According to AM05, a copper atom occupying a nickel lattice site (Cu_Ni) (6-fold site) in LaNiZn (space group #157) (1 in 9) (remark: doubtful: it includes the strain energy of another functional's geometry) has a substitution energy of 0.25 eV.
At the MACE-MPA-0 (machine-learned potential) level, Zr substituting for In in ScInN2 (space group R-3m) (under +1.6% of biaxial strain in the (0001) plane ({111} on the underlying cubic axes), 1 in 7) shows a substitution energy of -3.87 eV.
According to DFT (LDA), As substituting for Se in BiSbSeTe2 (space group R3m) (1 in 7) (remark: doubtful: it includes the strain energy of another functional's geometry) has a substitution energy of 1.13 eV.
According to vdW-DF-C09, an arsenic atom occupying a sulfur lattice site (As_S) (site 2 of 3) in Pt2S3Te (space group #156) (1 in 12) (remark: doubtful: it includes the strain energy of another functional's geometry) has a substitution energy of 0.48 eV.